1. tetragonal Zr2Co2In (P4/mbm, no. 127), +1.5% uniaxial strain along [100]: SevenNet-l3i5 (machine-learned potential) energy relative to the unstrained structure 0.710 meV per atom, uniaxial tensile stress (negative in compression) 0.872 GPa
2. tetragonal LuScAl2O6 (I-42m, no. 121), on the lattice of LaScAl2O6: r²SCAN (remark: without LO-TO splitting) top zone-centre optical mode 762 cm⁻¹
3. mullite-type Bi2Al4O9, +2% biaxial strain in the (001) plane, other dimensions held: PET-MAD-S 1.6 (machine-learned potential) energy relative to the unstrained structure 7.565 meV per atom, average in-plane stress (tensile positive) 4.848 GPa
4. HfSn3S8 (C2/m), +0.5% biaxial strain in the (100) plane: MACE-MPA-0+D3(BJ) (machine-learned potential) volume 22 A^3/atom
5. wurtzite BeO (P63mc, no. 186), +0.8% biaxial strain in the (10-10) plane: GW (G0W0@LDA) calculated band gap E_g 10.5 eV [measured: unstrained BeO (wurtzite, P63mc): band gap 10.63 eV (77 K, direct)]
6. cubic WNb (Pm-3m, no. 221): PBE average DOS within approximately ±0.2 eV of the Fermi level 0.619 states/eV per atom, mean Fermi speed 7.797 10⁵ m/s
7. monoclinic NbPtSe4 (P2/m, no. 10): GFN1-xTB (tight binding) (remark: without LO-TO splitting) top zone-centre optical mode 208 cm⁻¹
8. trigonal ordered InSb0.25As0.75 (P3m1, no. 156), -0.8% biaxial strain in the (0001) plane: GFN1-xTB (tight binding) volume 29 A^3/atom